Simulation summary

| compound | space group | case | theory | remark | ²⁹Si Fermi contact term [MHz] | anisotropic ²⁹Si hyperfine constant b (A∥ = a + 2b) [MHz] |
|---|---|---|---|---|---|---|
| Si | - | substitutional Mn, charge 0, spin 3/2, about C3v symmetry, nucleus: Si with 4 Si at 2.33 to 2.36 Å, 3.96 Å from the atom with the most spin, mean of 3 alike | PBEsol on HSE06 geometries | may be spin-contaminated; the isotropic part lacks core polarization | -8.49 | -1.09 |
| 4H-SiC | - | Ni substitutional on Si, 4H polytype, charge -1, spin 3/2, on the hexagonal site of Si, about C3v symmetry, nucleus: Si with 4 C at 1.88 to 1.89 Å, 6.17 Å from the atom with the most spin, mean of 3 alike | HSE06 | the isotropic part lacks core polarization | -1.36 | -0.12 |
| α-quartz SiO2 | - | N substitutional on O complexed with a Sn substitutional on Si, charge 0, spin 1/2, about C1 symmetry, nucleus: Si with 3 O at 1.60 to 1.62 Å and 1 N at 1.71 Å, 1.71 Å from the atom with the most spin | PBEsol on HSE06 geometries | the isotropic part lacks core polarization | 35.3 | 0.83 |
| Si2N2O | Cmc21 | Cu substitutional on Si, charge 0, spin 3/2, about C1 symmetry, nucleus: Si with 1 O at 1.61 Å and 3 N at 1.71 to 1.77 Å, 3.16 Å from the atom with the most spin | DD-PBE0 on HSE06 geometries | the isotropic part lacks core polarization | 8.87 | -0.36 |